When rhombohedral NbCuO3 (R-3c, no. 167) is calculated with DFT (r2SCAN), the m_n* parallel to the (001) plane is 0.78 mₑ and the c-axis electron effective mass is 0.41 mₑ.
When Ce2TaIr4Si3 (P-4m2) is calculated with DFT (r2SCAN), the cerium 5d occupation number per atom is 2.4, the band center ε_5d − E_F of occupied Ce states is -2.80 eV, the cerium 4f occupation number per atom is 1.1, the band center ε_4f − E_F of occupied Ce states is -0.59 eV, the tantalum 5d occupation number per atom is 3.9 and the band center ε_5d − E_F of occupied Ta states is -3.00 eV.
We ran DFT (r2SCAN) on Hf2MnGe2 (C2/m) and found that its mean Bader effective charge Q_B of Hf is 1.36 e, its mean Bader effective charge Q_B of Mn is 0.07 e and its mean Bader effective charge Q_B of Ge is -1.39 e.
We ran DFT (r2SCAN) on Ca3MgZn (Cmcm) and found that its DOS at E_F is 0.80 per eV per atom.
When rhombohedral Rh4LaSe8 (R-3m, no. 166) is calculated with DFT (r2SCAN), the interband ε_2 averaged over 800–2500 nm is 4.5.
When SnGeSe3 (P21/c) is calculated with r²SCAN+rVV10, the electron mass parallel to the b-axis is 0.52 mₑ, the electron effective mass at 2° from [10−1] is 0.60 mₑ and the effective mass of electrons in the [101] direction is 0.70 mₑ.
We ran DFT (r2SCAN) on Zr3RhGa5 (P-62m) and found that its imaginary dielectric function ε_2 (interband only) at 3 eV is 19 and its imaginary dielectric function ε_2 (interband only) at 5 eV is 11.
When monoclinic CeK3F7 (Cm, no. 8) is calculated with DFT (r2SCAN), the mean Bader effective charge Q_B of K is 0.90 e, the mean Bader effective charge Q_B of Ce is 2.63 e and the mean Bader effective charge Q_B of F is -0.76 e.
When ThCr2Si2-type Co2ScSi2 is calculated with DFT (r2SCAN), the imaginary dielectric function ε_2 (interband only) at 3 eV is 14 and the imaginary dielectric function ε_2 (interband only) at 5 eV is 7.3.
When monoclinic NpO2Cl (P21/m, no. 11) is calculated with r²SCAN+rVV10, the average volume per atom is 18.7 A^3/atom.
We ran DFT (r2SCAN) on hexagonal Pd2La2AsP (P-6m2, no. 187) and found that its lanthanum 5d occupation number per atom is 1.9, its band center ε_5d − E_F of occupied La states is -3.28 eV, its lanthanum 4f occupation number per atom is 0.2, its band center ε_4f − E_F of occupied La states is -2.36 eV, its palladium 4d occupation number per atom is 9.3 and its band center ε_4d − E_F of occupied Pd states is -3.73 eV.
We ran r²SCAN+rVV10 on rhombohedral BiLa3Rb4S8 (R-3m, no. 166) and found that its m_n* parallel to the (001) plane is 0.83 mₑ and its c-axis electron effective mass is 0.75 mₑ.